Simulation summary

Q: What does r²SCAN+rVV10 give for Heusler MnPd2Sb in Fm-3m (-0.8% uniaxial strain along [001])?
A: The calculated bandgap is 0.0 eV.

Task: estimate the AM05 result for monoclinic LiAu$_7$O$_4$ in C2/m.
Answer: calculated bandgap 0.4 eV

Task: estimate the PBE0@PBE result for orthorhombic ordered Sn$_{0.25}$Ge$_{0.5}$Si$_{0.25}$O$_2$ in Pmmm ((001) plane strained biaxially by +0.75%).
Answer: calculated bandgap 3.7 eV

Task: estimate the LDA result for orthorhombic ordered CuIn$_{0.5}$Ga$_{0.5}$O$_2$ in Pmma (under uniaxial strain of +4.5% in the [001] direction) (remark: doubtful: the gap is so narrow that the bands may be crossed or inverted).
Answer: calculated bandgap 0.1 eV